Computed values

formula; symmetry; system; method; remark; Fermi contact term for ⁶⁹Ga [MHz]; ⁶⁹Ga anisotropic hyperfine parameter b (A∥ = a + 2b) [MHz]
wurtzite GaN; P63mc; B on Ga's site next to Mn on Ga's site, charge +1, spin 3/2, about C1 symmetry, nucleus: Ga with 4 N at 1.93 to 2.01 Å, 3.24 Å from the atom with the most spin; DD-PBE0 on HSE06 geometries; the isotropic part lacks core polarization; 21.4; 1.65